ordered MgSe<sub>0.4</sub>Te<sub>0.6</sub> in C2/m
functional: PBEsol+D3(BJ)
computed band gap: 0.79 eV

Sn<sub>5</sub>O<sub>6</sub> in P2<sub>1</sub>/c, +3.6% uniaxial strain along [001]
functional: rev-vdW-DF2
computed smallest direct gap: 1.829 eV

Pb<sub>2</sub>GeSe<sub>3</sub> in P-3m1, P-3m1 order with 17% unlike pairs
functional: revPBE
remark: doubtful: it includes the strain energy of another functional's geometry
ΔE relative to the P-3m1 ordered structure (33% unlike pairs): 2.779 meV atom⁻¹

fluorite-type cobalt disilicide in Fm-3m
functional: optB88-vdW
average DOS within approximately ±0.2 eV of the Fermi level: 0.353 states/eV per atom
⟨v<sub>F</sub>⟩: 7.372 10⁵ m/s

RuNiAl<sub>2</sub> in P4mm
functional: PBEsol
volume: 12.5 Å³/atom

ScRuFe<sub>2</sub>O<sub>6</sub> in R3
functional: PBEsol
volume: 10.4 Å³/atom

SnSi<sub>2</sub>Ge<sub>3</sub> in P3m1, -0.5% uniaxial strain along [0001]
functional: B3LYP
computed band gap: 0.99 eV

TaSbSe<sub>5</sub> in I4mm
functional: PBEsol
volume: 45.2 Å³/atom